Calculated properties

NaCrV<sub>2</sub>O<sub>7</sub> (P2/c) / PBE+U / largest spin moment on one atom: 2.920 μB
BAlAs<sub>2</sub> (P-4m2) / DFT (PBE) / volume: 18.5 Å³/atom